Calculated properties

low-density amorphous InGaZnO₄ (4.75 g/cm³), O atom (neighbours In at 2.10 Å (which has 5 O), In at 2.11 Å (5 O), In at 2.14 Å (4 O); 2.19 Å from the defect) at an O vacancy holding one H (charge -1; as H on metal; the missing O was bonded to 3 In; nearest metals In at 2.0 Å, In at 2.2 Å, In at 2.3 Å, Ga at 3.2 Å and Zn at 3.6 Å)
functional: HSE06 ΔSCF on r²SCAN geometries
remark: not checked against measurements; a learned potential made the glass; it may ionize in a larger cell; metals trap two of the electrons, and in HSE06 such forms are almost never as stable as charge +1; without the cell's charged background, about 0.2 eV higher per unit of positive charge
O 1s core-level binding energy shift relative to the O average in the defect-free film: -1.33 eV